r²SCAN on r²SCAN+rVV10 geometries predicts that an O atom (in a molecule with no bond to the surface; bonded to C and Sb; accepting an H bond from O; one of 3 alike) of intact adsorbed Sb(OEt)3 on α-cristobalite SiO2 (101) with silanol number α_OH = 4.9 nm⁻² (single silanols) (adsorbate coverage of 0.61 per nm²) (remark: less sure, as electrons probably drifted into a level that the hole pulls down) has a Q_Bader of O (final state, incl. core-hole charge) of -0.71 e and a ΔN_Bader of the adsorbate (core-hole state minus ground state, overestimates charge transfer) of 0.10.
r2SCAN predicts that v_{O}-P_{Si} in zircon-type HfSiO4 (charge state -1) has a Bader charge on a single O atom at 4.6 Å from the defect centre of -1.44 e, a Bader charge on a single Hf atom at 5.4 Å from the defect centre of 2.72 e and a Bader charge on a single O atom at 6.2 Å from the defect centre of -1.50 e.
r2SCAN predicts that Na on Sn's site next to a vacancy of O in alpha-SnO (space group P4/nmm) (charge +1, atom: O with 3 Sn at 2.13 to 2.18 Å and 1 Na at 2.27 Å, 2.3 Å from the defect) has a net Bader charge on O in the ground state of -1.32 e and a shift in the QTAIM atomic charge of O from its value in the defect-free crystal of 0.00 e.
r²SCAN on r²SCAN+rVV10 geometries gives a surface O atom (bonded to 2 H and Si; donating an H bond to Br, donating an H bond to O; 0.1 Å below the adsorbate-free surface's top heavy atom) beside reacted HBr (split into Br (with no bond to the surface) and H (on O)) on Si(111) with OH chemisorbed on all top-layer Si atoms, one per atom (adsorbate coverage of 0.87 per nm²) (remark: an idealized termination; other products may be lower) a net Bader charge of the oxygen atom in the ground state of -1.46 e and a Q_Bader of O (final state, incl. core-hole charge) of -0.92 e.
r2SCAN gives Ir on Ga's site in β-Ga2O3 (space group C2/m) (charge 0, on the Ga site with 6 O at 1.94 to 2.07 Å) an avg. Bader charge (2 O sites, 2.0 Å from defect center) of -1.21 e, an avg. Bader charge (4 O sites, 2.1 Å from defect center) of -1.20 e, an avg. Bader charge (4 Ga sites, 3.1 Å from defect center) of 1.99 e, a Bader charge on a single Ga atom at 3.3 Å from the defect centre of 1.91 e, an avg. Bader charge (3 Ga sites, 3.4 Å from defect center) of 1.91 e and a Bader charge on a single O atom at 3.4 Å from the defect centre of -1.29 e.
r²SCAN on r²SCAN+rVV10 geometries gives a surface O atom (bonded to 2 Al, and to Si of the adsorbate; 0.3 Å above the adsorbate-free surface's top heavy atom) beside intact adsorbed SiH2(NMe2)2 on Al2O3(0001) (α phase, clean surface) (adsorbate coverage of 0.73 per nm²) (remark: partly dissociated, with a bond stretched by over 18%; a bond of the surface opens) a net Bader charge of the oxygen atom in the ground state of -1.67 e and a Q_Bader of O (final state, incl. core-hole charge) of -0.97 e.
r2SCAN predicts that Hf on In's site next to interstitial F in bixbyite In2O3 (space group Ia-3) (charge 0, on the In site with 6 O at 2.13 to 2.23 Å) has an avg. Bader charge (2 O sites, 3.2 Å from defect center) of -1.29 e, an avg. Bader charge (2 O sites, 3.4 Å from defect center) of -1.27 e, an avg. Bader charge (2 O sites, 3.6 Å from defect center) of -1.28 e, a Bader charge on a single In atom at 3.9 Å from the defect centre of 1.95 e, a Bader charge on a single In atom at 4.2 Å from the defect centre of 1.93 e and a Bader charge on a single In atom at 5.3 Å from the defect centre of 1.94 e.
r2SCAN predicts that F_{i}-Lu_{Hf} in monoclinic HfO2 (charge -2, atom: O with 2 Hf at 2.00 to 2.08 Å, 1 Lu at 2.22 Å, 1 F at 2.31 Å and 1 O at 2.43 Å, 2.2 Å from the defect) has a net Bader charge on O in the ground state of -1.29 e and a shift in the QTAIM atomic charge of O from its value in the defect-free crystal of 0.01 e.
r²SCAN on r²SCAN+rVV10 geometries gives a surface O atom (bonded to 2 H and Al; donating an H bond to Br, donating an H bond to O; level with the adsorbate-free surface's top heavy atom) beside reacted HBr (split into Br (with no bond to the surface) and H (on O)) on (0001) face of AlN with three quarters of its outermost aluminum atoms bound to OH and the remainder to H2O (adsorbate coverage of 1.00 per nm²) (remark: the slab has an unscreened polarization field; the surface is metastable, as it has a lower form; other products may be lower) a net Bader charge of the oxygen atom in the ground state of -1.48 e and a Q_Bader of O (final state, incl. core-hole charge) of -0.89 e.
r2SCAN gives Al on Zr's site next to Ge on Zr's site in monoclinic ZrO2 (space group P21/c) (charge -1, atom: O with 1 Al at 1.92 Å and 2 Zr at 2.13 to 2.17 Å, 1.9 Å from the defect) a net Bader charge on O in the ground state of -1.41 e and a shift in the QTAIM atomic charge of O from its value in the defect-free crystal of -0.05 e.
r²SCAN on r²SCAN+rVV10 geometries gives a surface O atom (bonded to 2 Ti, and to Hf of the adsorbate; 1.4 Å below the adsorbate-free surface's top heavy atom; one of 2 alike) beside intact adsorbed HfF4 on hydroxylated anatase TiO2(001), with 4.7 terminal OH per nm² (coverage 0.78 per nm²) (remark: the real surface's full reconstruction is left out) a net Bader charge of the oxygen atom in the ground state of -1.20 e, a Q_Bader of O (final state, incl. core-hole charge) of -0.76 e and an initial-state O 1s CLS range over like atoms (max − min) of 0.20 eV.
r²SCAN on r²SCAN+rVV10 geometries gives an O atom (bonded to C, and to La of the surface; accepting an H bond from O) of intact adsorbed HCOOH on hydroxylated (0001) slab of hexagonal La2O3 (OH coverage: 10.0 nm⁻²) (adsorbate coverage of 0.83 per nm²) (remark: one of several forms of this termination; the surface is metastable, as it has a lower form; at best metastable, as a reacted form is lower; a bond of the surface opens; a little less sure, as it converged slowly) a Q_Bader of O (final state, incl. core-hole charge) of -0.75 e and a ΔN_Bader of the adsorbate (core-hole state minus ground state, overestimates charge transfer) of 0.28.
r2SCAN predicts that v_{Zr}-F_{O} in zircon-type ZrSiO4 (charge state -1) has an avg. Bader charge (2 O sites, 2.4 Å from defect center) of -1.44 e, an average Bader charge of 2 O atoms 2.5 Å from the defect center (lower-valued of 2 types at that distance) of -1.45 e, a Bader charge of one O atom 2.5 Å from the defect center (higher value of the 2 types at that distance) of -0.79 e, a Bader charge on a single Si atom at 2.7 Å from the defect centre of 3.19 e, a Bader charge on a single Si atom at 2.9 Å from the defect centre of 3.19 e and a Bader charge on a single Zr atom at 3.0 Å from the defect centre of 2.75 e.
r²SCAN on r²SCAN+rVV10 geometries predicts that an O atom (in HO3; bonded to O, and to Ge of the surface) of reacted O3 (turned into HO3 (with H from the slab, on Ge)) on Ge(100)-(2×1), with one H on each dimer atom (coverage 0.78 per nm²) (remark: other products may be lower; less sure, as electrons probably drifted into a level that the hole pulls down) has a Q_Bader of O (final state, incl. core-hole charge) of -0.34 e and a ΔN_Bader of the adsorbate (core-hole state minus ground state, overestimates charge transfer) of 0.38.
r²SCAN on r²SCAN+rVV10 geometries gives an O atom (bonded to C and Si; O-C 1.44 Å, O-Si 1.61 Å; one of 2 alike) of intact adsorbed Si(OEt)4 on adsorbate-free Al(111) (adsorbate coverage of 0.91 per nm²) (remark: the hole is probably overscreened in this small cell) a Q_Bader of O (final state, incl. core-hole charge) of -0.80 e and a ΔN_Bader of the adsorbate (core-hole state minus ground state, overestimates charge transfer) of 0.38.
r²SCAN on r²SCAN+rVV10 geometries gives an O atom (in ClMoO2; bonded to Mo, and to 2 Co of the surface) of the adsorbed product of the step MoO2Cl2 → MoO2Cl* + Cl* on bare Co(0001) (coverage 1.19 per nm²) (remark: the product may have lower forms) a net Bader charge of the oxygen atom in the ground state of -1.02 e, a Q_Bader of O (final state, incl. core-hole charge) of -0.72 e and a ΔN_Bader of the adsorbate (core-hole state minus ground state, overestimates charge transfer) of 0.82.